Calculated properties

compound & method & remark & activation energy from the adsorbed reactant [eV] \\
\hline
the reaction CCCHCHC(C)CC* → CHCHCC* + CCCC* on Ru(10-15) & RPBE//rev-vdW-DF2 & - & 1.50 \\
reaction MoHCp(CO)2* → MoCp(CO)2* + H* on Mo(110) & RPBE//rev-vdW-DF2 & the top lies below the separated reactants or products & -0.02 \\